Q: What does PBEsol give for the (101) surface of Hf5MnSb2 (space group I4/mcm) (12.2 Å film)?
A: The magnetic moment is 0.10 μB per atom.

Q: What does r2SCAN give for the (001) surface of alpha-Sr2CrO4 (space group I4/mmm) (18.8 Å film)?
A: The magnetic moment is 0.29 μB per atom.